Computed values

H2 adsorbed on Cu2O(100), 5.6 bridging OH per nm², as native-oxide model for Cu, with O-MoO2Br* from MoO2Br2 + O-H* → O-MoO2Br* + HBr (1.43 nm² supercell) was studied in rev-vdW-DF2//r²SCAN+rVV10 (remark: not checked against measurements), where its molecular adsorption energy (negative if bound) equals -0.10 eV.